First-principles data

rhombohedral KNbO3 in R3m, -2% biaxial strain in the (11-20) plane | GGA-PBEsol (remark: doubtful) | low-frequency dielectric constant: 110.0; vs measured: unstrained KNbO3 (Amm2): static permittivity = 700 (293 K, approximate value)
CsAlSe<sub>2</sub> in C2/c | r²SCAN | low-frequency dielectric constant: 7.2
ordered Mg<sub>0.5</sub>Hg<sub>0.5</sub>O in R-3m | GGA-PBEsol | low-frequency dielectric constant: 8.8
ferroelectric LiTaO<sub>3</sub>, (10-10)-plane biaxial strain: -1.6% | r²SCAN | low-frequency dielectric constant: 36.2; vs measured: unstrained LiTaO3 (R3c): static permittivity = 44 (single crystal, SAW substrate)
K<sub>2</sub>SiN<sub>2</sub> in I4/mmm | r²SCAN (remark: doubtful) | low-frequency dielectric constant: 6.4
Rb<sub>2</sub>PtSe<sub>2</sub> in Immm | r²SCAN | low-frequency dielectric constant: 8.6
La<sub>3</sub>YIn<sub>4</sub>S<sub>12</sub> in Pm | GGA-PBEsol | low-frequency dielectric constant: 24.5
ordered Rb<sub>0.5</sub>Li<sub>0.5</sub>Cl in P4/nmm, uniaxial strain ε = +1.6% along [001] | r²SCAN | low-frequency dielectric constant: 7.0
BaAu<sub>2</sub>HfSe<sub>3</sub>S in P1, with the lattice vectors of BaAg<sub>2</sub>HfSe<sub>3</sub>S | r²SCAN | low-frequency dielectric constant: 12.4
Mg<sub>2</sub>RuH<sub>6</sub> in Fm-3m | r²SCAN | low-frequency dielectric constant: 17.3
YAuSe2 in C2/m | GGA-PBEsol | low-frequency dielectric constant: 11.3
Sr<sub>2</sub>LaSbO<sub>6</sub> in C2/m | GGA-PBEsol | low-frequency dielectric constant: 21.3; vs measured: Sr2LaSbO6 (cubic): static permittivity = 13.6 (at 1 MHz)
defect chalcopyrite CdAl<sub>2</sub>Se<sub>4</sub> in I-4 | r²SCAN | low-frequency dielectric constant: 8.4
Ca<sub>5</sub>B<sub>3</sub>O<sub>9</sub>F in Cm, +1.5% strain along [010], no Poisson relaxation | r²SCAN | low-frequency dielectric constant: 10.7
Cu<sub>2</sub>TaNbO<sub>6</sub> in C2/m | GGA-PBEsol | low-frequency dielectric constant: 15.6
beta-Ga<sub>2</sub>O<sub>3</sub> | r2SCAN+D4 | low-frequency dielectric constant: 10.9; vs measured: static permittivity = 10 (approximate)
LiGaSnS<sub>4</sub> in I-4 | r²SCAN | low-frequency dielectric constant: 7.9
BaBi<sub>2</sub>ZrO<sub>6</sub> in R-3, at 3 gigapascals | GGA-PBEsol | low-frequency dielectric constant: 46.9
CsK2ScP2O8 in P-3m1, -2.4% uniaxial strain along [11-20] | GGA-PBEsol | low-frequency dielectric constant: 10.2
Rb<sub>2</sub>ZrCl<sub>6</sub> in R-3 | r²SCAN | low-frequency dielectric constant: 7.4
Ca2LaNbO6 in R3, at 16 GPa | r²SCAN | low-frequency dielectric constant: 16.3; vs measured: Ca(La0.5Nb0.5)O3 (alloy, perovskite, P21/c) at ambient pressure: static permittivity = 23 (ceramic, microwave frequency)
Mg<sub>2</sub>Zn<sub>2</sub>S<sub>3</sub>Se in P3m1 | GGA-PBEsol | low-frequency dielectric constant: 8.2
Ga<sub>2</sub>Se<sub>2</sub>Te in I4<sub>1</sub>md, (100)-plane biaxial strain: +3% | r²SCAN | low-frequency dielectric constant: 8.7
Na<sub>2</sub>TiWN<sub>4</sub> in I-4 | GGA-PBEsol | low-frequency dielectric constant: 13.4
Mg<sub>3</sub>Ga<sub>2</sub>O<sub>6</sub> in R3m, (0001)-plane biaxial strain: -0.8% | GGA-PBEsol | low-frequency dielectric constant: 11.0
LiAlS<sub>2</sub> in I-42d | GGA-PBEsol | low-frequency dielectric constant: 6.9
Au2HPS4 in P1, +3% biaxial strain in the (001) plane | r²SCAN | low-frequency dielectric constant: 5.2
Ra2AsI in R-3m, -2% uniaxial strain along [11-20] | GGA-PBEsol (remark: doubtful) | low-frequency dielectric constant: 13.7
CsCuSe in Cmcm | GGA-PBEsol | low-frequency dielectric constant: 6.2
Al<sub>3</sub>As<sub>2</sub>Sb in Imm2 | GGA-PBEsol (remark: doubtful) | low-frequency dielectric constant: 12.3
MgCdZnTe<sub>2</sub>Se in C2 | GGA-PBEsol (remark: doubtful) | low-frequency dielectric constant: 10.3
LuScS2F2 in Imma | GGA-PBEsol (remark: doubtful) | low-frequency dielectric constant: 20.8